Simulation summary

amorphous HfO₂ with 6.7 OH/nm², reaction O-H* + Hf(MeCp)2Me(OMe) → O-Hf(MeCp)2Me* + MeOH (Hf(MeCp)2Me(OMe) = methoxo(methyl)bis(methylcyclopentadienyl)hafnium) at a full inhibitor layer of butanethiol (bound by BuSH + OH* → C4H9S* + H2O; 3.3 per nm²), cell footprint 1.19 nm² / ωB97M-V//r2SCAN+rVV10 (remark: not checked against measurements; a surface atom is drawn up, over an unknown barrier; an unconfirmed saddle; one patch of a glass that a learned potential made) / transition-state level, with the zero of energy at the separated reactants 0.41 eV / activation energy Ea referenced to the adsorbed state 1.66 eV / inhibitor-induced shift in transition-state energy (inhibited minus uninhibited surface, each at its best site) 1.16 eV
H2S adsorbed on a free monolayer of WSe2, coverage 0.66 per nm², intact / HSE06-D3//r2SCAN+rVV10 (remark: not checked against measurements) / adsorption energy, negative when adsorption is favourable -0.27 eV
SiO₂/strained-Si₀.₅Ge₀.₅(001) (in-plane lattice constant of Si), O atom (bonded to 2 Si at 1.64 to 1.65 Å with an angle of 142°; 0.4 Å into the Si0.5Ge0.5 from the interface) in a stack / hybrid DFT (HSE06) (remark: one small model of the interface; the alloy is an ordered stand-in) / q_O (IAO, ground state) -0.88 e
isolated Cl⁰–Hf⁰ atom pair, lowest potential curve found, separated-atom asymptote set to zero / scalar-relativistic Hartree-Fock (remark: not checked against measurements) / E_int at R = 0.7 Å 538.1 eV / E_int at R = 0.8 Å 333.9 eV / E_int at R = 0.9 Å 210.9 eV
initially bare diamond(100), with symmetric dimers (2×1), after adsorbing 23.7 F per nm², 1.01 nm² cell / r2SCAN+rVV10 (remark: a rebuilt layer, which a real surface needn't reach; r2SCAN+rVV10's magnetism here may be an artefact) / initial-state mean Bader charge of the surface carbon atoms that go on to bond 1 added F -0.01 e / mean net atomic charge (Bader) after modification, surface C with 1 added F neighbours 0.65 e / initial mean bond distance to back-bonded C neighbors, intact bonds, for surface C that takes up 1 added F 1.503 Å / mean d(C–C) of intact back bonds, post-modification, surface C with 1 added F 1.561 Å
P21/c-phase ZrO₂ with 3.12% of cation sites La, 3.12% of cation sites Gd and 1.56% of O sites vacant to compensate charge, fully relaxed Zr₃₀LaGdO₆₃ supercell, one special quasi-random structure / hybrid DFT (HSE06) (remark: not checked against measurements; 4f levels left out) / calculated band-gap energy (counting any defect levels) 5.05 eV
gas-phase reaction [BMeCl2]2 → 2 BMeCl2 / PBE0-D3(BJ) (remark: not checked against measurements; the dimer is a loose pair) / Δ_dissH(298 K) 11.1 kJ mol⁻¹ / reaction entropy at 298 K and 1 bar 139 J/(mol K)
fourth transition state in the aqueous cleavage of the Si-N bond of Si(NHSiH3)2(OH)-NHSiH3 (a cluster model of silicon nitride) by water (helped by H2SO4), 3 further explicit waters, etchant at 1 mol/L, its parts already together, associative path; at this point: Si-N breaks / B3LYP-D4/C-PCM / internuclear distance of the scissile Si–N bond to the leaving group 2.556 Å / modulus of the imaginary frequency ωi 125 cm-1